When ordered Hf0.5Ti0.5O2 (I-4m2, No. 119) is calculated with DD-PBE0, the calculated bandgap is 3.97 eV. In experiments on Hf0.5Ti0.5O2 (orthorhombic, Pbcn), the optical gap is 3.42 eV (nanostructure, nanocrystalline sputtered film, allowed indirect transition, optical transmission). When Cd3ZnS2Te2 (Pmm2, No. 25) is calculated with LMBJ (remark: doubtful), the hole eff. mass (directional harmonic avg.) is 0.430 mₑ. When CaAg2Sn2 (I4/mmm, No. 139) is calculated with DFT-PBEsol, the lattice parameter a is 4.497 Å, the c-axis lattice parameter is 11.74 Å, the mass per unit volume is 6.896 g/cm^3 and the avg. NN distance r_NN is 2.882 Å. We ran GFN1-xTB (tight binding) on Si2C3 (Imma, No. 74) ((010) in-plane biaxial strain of +0.8%) and found that its energy relative to the unstrained structure is 3.179 meV atom⁻¹ and its ⟨σ_∥⟩ (tension positive) is 5.527 GPa. We ran rVV10 on carbon diselenide (P42/mnm, No. 136) (at 2 GPa) and found that its volume is 25.2 Å3/atom. When AlGa3P2As2 (Cm, No. 8) is calculated with r2SCAN+D3(BJ) (remark: doubtful: it includes the strain energy of another functional's geometry), the formation energy is -0.52 eV atom⁻¹. We ran MACE-MPA-0 (machine-learned potential) on Ta3NbW2Pt2 (Pmm2, No. 25) and found that its volume is 17.0 Å3/atom. We ran DFT-r2SCAN on Rb2O (I41/amd) and found that its formation energy is -0.89 eV atom⁻¹. In experiments on Rb2O (Fm-3m), the formation enthalpy is -82.9 kcal/mol (298 K).